Simulation summary

Hf1 Pt1 Zr1 (P4/nmm)
functional: MS1
near-Fermi-level density of states (DOS, window half-width ≈ 0.2 eV): 0.515 states/eV per atom

BaSrGa (F-43m)
functional: r²SCAN
near-Fermi-level density of states (DOS, window half-width ≈ 0.2 eV): 1.124 states/eV per atom
average Fermi velocity: 2.687 10⁵ m/s
unscreened plasma energy averaged over polarisation directions: 2.490 eV
ρ0λ averaged over transport directions: 25.18 10⁻¹⁶ Ω m²

N2 Sc2 Zr1 (R-3m)
functional: HSE06+D3(BJ)
near-Fermi-level density of states (DOS, window half-width ≈ 0.2 eV): 0.376 states/eV per atom

C1 Si1 W2 (Imm2)
functional: r²SCAN
near-Fermi-level density of states (DOS, window half-width ≈ 0.2 eV): 0.229 states/eV per atom
average Fermi velocity: 4.802 10⁵ m/s
unscreened plasma energy averaged over polarisation directions: 3.472 eV
ρ0λ averaged over transport directions: 22.90 10⁻¹⁶ Ω m²

Hg2 Mg3 O5 (Immm)
functional: revTPSS
near-Fermi-level density of states (DOS, window half-width ≈ 0.2 eV): 0.121 states/eV per atom

Ag2 Pd1 Sc3 (P4/mmm)
functional: r²SCAN
near-Fermi-level density of states (DOS, window half-width ≈ 0.2 eV): 0.718 states/eV per atom
unscreened plasma energy averaged over polarisation directions: 5.217 eV
Drude ħω_p (ab-plane component): 5.535 eV
Drude plasma energy ħω_p along the c axis: 4.514 eV
ρ0λ averaged over transport directions: 9.896 10⁻¹⁶ Ω m²
ab-plane ρ × λ: 9.220 10⁻¹⁶ Ω m²

Ni1 Sn1 (P63/mmc), uniaxial strain ε = -1.5% along [0001]
functional: WC
near-Fermi-level density of states (DOS, window half-width ≈ 0.2 eV): 0.503 states/eV per atom
average Fermi velocity: 7.251 10⁵ m/s

CsCl-type ScCu
functional: GGA-PBEsol
near-Fermi-level density of states (DOS, window half-width ≈ 0.2 eV): 0.676 states/eV per atom
average Fermi velocity: 4.880 10⁵ m/s
arithmetic mean of the Voigt and Reuss shear moduli: 43.28 GPa
Young's modulus (Voigt–Reuss–Hill average): 113.2 GPa
C11: 140.4 GPa
C12: 76.40 GPa

Rh4 Ta3 Ti1 (I4/mmm)
functional: HSE12s
near-Fermi-level density of states (DOS, window half-width ≈ 0.2 eV): 0.709 states/eV per atom

Mn2FePb (F-43m)
functional: GGA-PBEsol
remark: not the ground state
near-Fermi-level density of states (DOS, window half-width ≈ 0.2 eV): 1.034 states/eV per atom
average Fermi velocity: 2.316 10⁵ m/s
spin polarisation near the Fermi level: -23.46 %
C11: 101.3 GPa
C12: 125.0 GPa
C44: 49.96 GPa

WFe3 (Pm-3m)
functional: revTPSS
near-Fermi-level density of states (DOS, window half-width ≈ 0.2 eV): 0.965 states/eV per atom
average Fermi velocity: 3.209 10⁵ m/s
spin polarisation near the Fermi level: -24.09 %
largest on-site spin moment: 0.910 μ_B

C1 Nb1 Sn1 Ta1 (P-3m1)
functional: r²SCAN
near-Fermi-level density of states (DOS, window half-width ≈ 0.2 eV): 0.392 states/eV per atom